Computed values

crystal; space group; theory; remark; average electron effective mass [m_e]
Ba4Ge2SeS7; P1; PBEsol+D3(BJ); doubtful; 0.71
RhLuH6; R-3m; DFT-PBEsol; doubtful; 0.50
Cs4Cd2SeS3; Cm; r2SCAN+D3(BJ)-ATM; -; 0.30
PtZrGe; F-43m; r2SCAN-L; -; 1.14
AuPO4; I-4; HLE16; -; 2.46
Mg2Cd2Se3S; P1; optPBE-vdW; -; 0.14
Cd2MgSeSTe; Cm; r2SCAN+SOC; -; 0.16
MgZnCd2Te4; Pm; DFT-r2SCAN; -; 0.13
AlSnRbF6; P1; SG4; -; 1.10
RbHBrI; Pm; MS0; -; 0.42
Mg2In2I3BrCl2; Fmmm; BEEF-vdW; -; 0.29
SnSrF6; Fm-3m; DFT-r2SCAN; -; 0.72
Sn3S3Se2Te; R3; r2SCAN+D3(BJ); -; 0.34
SnC2N2O2; P-1; MGGAC; doubtful; 1.00
Zn3CdO4; R3m; mBJ; -; 0.33
LuFrTe2; P63/mmc; HLE16; -; 0.66
Sn3SbO4F3; R3; EV93; doubtful; 2.52
CdHgZn2O4; R3m; DFT-HSE06; -; 0.14
MgCdZnTe3; P1; AM05; -; 0.12
Sr3BaCl4I4; I4mm; DFT-r2SCAN; doubtful; 0.56
Al3GaSb2As2; Pmm2; DFT-HSE06; -; 0.14
Zn2GaNO2; Cmc21; DFT-PBEsol; -; 0.15
TiGa2CaO6; R3; DFT-PBEsol; -; 2.75
Zn3HgS2Se2; Pm; AM05; -; 0.09
ZrGeO4; Cmmm; DFT-PBEsol; -; 0.37
SnCdNa2Se4; I-4; DFT (LDA); -; 0.20
Mo2PbSrO8; I-4; vdW-DF-cx; -; 1.60
Sr2V2O7; C2/m; r2SCAN-L; doubtful; 2.41
AgCN; P6mm; optB88-vdW; doubtful: it relaxed to a cell whose proportions differ from the given one's by over 8%; 0.40
CdCa2I5Br; Cm; rVV10; -; 0.32
AgCuBeSiS4; I-4; PBEsol+D3; -; 0.25
Al5N2P3; R3m; mTASK; -; 0.27